Simulation summary

At the r²SCAN with HSE06 band edges level, a Mg_Al center in β-GaAlO3 (in the growth regime where the defect forms most readily) (remark: further charges may be stable) shows a midgap formation energy of 0.67 eV.